Computed values

Q: What does PET-OMAD-S (machine-learned potential) give for Pb3HgS4 (space group P4/mmm)?
A: The shear modulus (Hill average) is 23.37 GPa, the Young's modulus (Hill average) is 61.40 GPa, the elastic constant C11 is 82.50 GPa, the elastic constant C12 is 52.12 GPa, the elastic constant C13 is 25.94 GPa and the elastic constant C33 is 121.7 GPa.